Computed values

Task: estimate the rev-vdW-DF2//r2SCAN+rVV10 result for tetrakis(dimethylamido)hafnium adsorbed on a full inhibitor layer of 3-hexyne (bound by hexyne → C6H9* + H*; 2.6 per nm²) on bare TiSi$_2$ (C54) (001) (1.57 nm² supercell) (remark: not checked against measurements; the slab has a lower form).
Answer: molecular adsorption energy (negative if bound) -0.54 eV

Q: What does PBEsol at r2SCAN's lattice give for Li on Ga's site next to Sn on Ga's site in wurtzite GaN (P63mc) (charge 0, C1 symmetry, local vibrational mode: the highest of 5, mostly of atoms other than the defect's Li, in a phonon gap) (remark: its lab check passed, but had no case like this)?
A: The harmonic wavenumber is 478 cm-1.

Task: estimate the r2SCAN+rVV10 result for HCOOH on low-cristobalite SiO$_2$(101) with OSiMe3 and OH densities of 2.4 and 2.4 per nm², respectively (undissociated, 0.61 molecules/nm²) (remark: distant slab atoms move, so it may depend on the cell's size; one of several forms of this termination; at best metastable, as a reacted form is lower in r2SCAN+rVV10).
Answer: shortest hydrogen bond (O-H···O, from the adsorbate's H to the acceptor) 1.67 Å, largest change in C-O bond length on adsorption -0.028 Å, largest change in O-H bond length on adsorption 0.027 Å and largest change in C-H bond length on adsorption 0.000 Å

Task: estimate the r²SCAN result for a (111) slab of RuSi (Pm$\bar{3}$m) (relaxed 1×1 slab with Ru and Si terminations, thickness 16.8 Å, interlayer spacing at the cut 0.84 Å, Si-terminated surface, Ru at a depth of 0.83 Å from the outermost atom).
Answer: outward displacement from the bulk site -0.08 Å, lateral displacement from the bulk site 0.00 Å, Bader charge -1.02 e and shortest Ru-Si distance 2.414 Å